Computed values

r²SCAN+rVV10 gives Ba₂AgPb₂AsTe₃ (#187) a modulus of rigidity of 25 GPa and an elastic modulus (E) of 63 GPa.